Simulation summary

Task: estimate the HSE06+D3 result for C6H6In2F2O4 (P-1) (at 1 GPa).
Answer: theoretical bandgap 4.38 eV